| compound | space group | system | method | remark | result | observed |
|---|---|---|---|---|---|---|
| CScMo | P3m1, #156 | - | r²SCAN | - | enthalpy of formation -0.31 eV/atom | - |
| Lu2CCl2 | R-3m, #166 | - | HSE06+D3 | - | volume 20.7 Å3/atom | - |
| MgAg2SnSe4 | I-42m | - | HSE06 | - | calculated E_gap 1.03 eV | - |
| ordered Ba0.75Ca0.25S | I4/mmm, #139 | - | r²SCAN | - | volume 30.9 Å3/atom | - |
| W4Nb5 | P-3m1, #164 | - | optB88-vdW | - | near-Fermi-level density of states (DOS, window half-width ≈ 0.2 eV) 0.688 states/eV per atom | - |
| LaYSbBi | R3m | +1% uniaxial strain along [11-20] | WC | - | near-Fermi-level density of states (DOS, window half-width ≈ 0.2 eV) 0.159 states/eV per atom; ⟨v_F⟩ 5.882 10⁵ m/s | - |
| RuAsSe | P21/c, #14 | keeping the FeAsSe lattice | PBEsol | doubtful | electron effective mass m* 2.10 m_e | - |
| Rb2CaF2I2 | I4/mmm, #139 | - | PET-MAD-S 1.6 (machine-learned potential) | - | isotropic shear modulus μ (Hill approximation) 13.65 GPa; Young's modulus (Voigt–Reuss–Hill average) 33.38 GPa; elastic stiffness coefficient c11 47.94 GPa; elastic stiffness coefficient c12 26.11 GPa; elastic stiffness coefficient c13 6.24 GPa; elastic stiffness coefficient c33 25.42 GPa | - |
| Zr2GeC MAX phase | - | - | r2SCAN+SOC | - | near-Fermi-level density of states (DOS, window half-width ≈ 0.2 eV) 0.372 states/eV per atom | - |
| Y2Co5P2 | P4/mmm | -3% biaxial strain in the (001) plane | PBEsol | - | strain perpendicular to the (001) plane 3.008 % | - |
| In3AlNSb3 | P3m1, #156 | - | MACE-MPA-0 (machine-learned potential) | - | softest optical mode frequency at q = 0 (negative if unstable) 24.30 cm-1 | - |
| Pt7Cu | Fm-3m, #225 | -2% uniaxial strain parallel to [111] | r²SCAN | - | length of lattice vector a 7.799 Å; density ρ 20.02 g cm⁻³; average distance from each atom to its closest neighbor 2.732 Å; shortest Pt–neighbor distance in the first coordination shell 2.732 Å; longest Pt–X distance (X = first-shell neighbor) 2.782 Å; mean lateral strain ε_lat 0.734 % | unstrained Pt7Cu (kitagohaite, Ca7Ge type, Fm-3m): a = 7.789 Å (powder XRD), density = 19.958 g/cm³ (calculated from X-ray cell) |
| NbMoSe4 | Amm2, #38 | - | r2SCAN+D3(BJ) | - | density ρ 6.564 g cm⁻³; average distance from each atom to its closest neighbor 2.560 Å | - |
| YZn2Tl | Cmcm | - | PET-OMAD-S (machine-learned potential) | - | volume 20.0 Å3/atom | - |
| Hg3S2Te | Cc | Cc order | PET-OMat-S (machine-learned potential) | - | volume 30.0 Å3/atom | - |
| Li4Sr4As3P | Pm | at 3 GPa | HSE06 | - | calculated E_gap 1.64 eV | - |